Crystal  Symmetry  Method  Onset of direct absorption at 1 per μm [eV]  Computed onset above band gap [eV]  Onset of direct absorption at 10 per μm [eV]  Direct absorption at 589 nm [per μm]  Efficiency of an ideal solar cell 0.5 μm thick by direct absorption [%]
hexagonal Cs<sub>3</sub>Mo<sub>2</sub>Cl<sub>9</sub>  P6<sub>3</sub>/mmc, No. 194  r2SCAN+U+rVV10 shifted to the HSE06 gap  3.87  0.29  4.41  0.00  0.2
rhombohedral Rb<sub>2</sub>LiAl<sub>3</sub>H<sub>12</sub>  R-3m, No. 166  r2SCAN shifted to the HSE06 gap  4.98  0.79  5.19  0.00  0.0
trigonal Rb<sub>2</sub>KAt<sub>3</sub>  P-3m1, No. 164  r2SCAN shifted to the HSE06 gap with spin–orbit coupling  3.11  0.02  4.44  0.00  3.2
Cs2(O2)F6  P1  r2SCAN shifted to the HSE06 gap  2.85  0.01  2.96  0.00  6.3
YCr(BO3)2  R-3  r2SCAN+U shifted to the HSE06 gap  5.14  0.30  5.43  0.00  0.0
triclinic Zn<sub>2</sub>GaV<sub>3</sub>O<sub>11</sub>  P-1, No. 2  r2SCAN shifted to the HSE06 gap  4.23  0.08  4.63  0.00  0.0
CsLaSiS4  P21/m  r2SCAN+rVV10 shifted to the HSE06 gap  3.83  0.08  4.40  0.00  0.2
trigonal LiGaZrCl<sub>6</sub>  P-31c, No. 163  r2SCAN+rVV10 shifted to the HSE06 gap  3.31  0.35  3.44  0.00  2.1